Computed values

1. YSb$_{2}$O$_{4}$Cl (space group P4/mmm, No. 123): r²SCAN density 5.756 g/cm³, mean distance to the nearest neighbour 2.321 Å, lattice constant a 3.769 Å, lattice constant c 8.773 Å, mean distance from the Y site to its 8 nearest neighbours 2.350 Å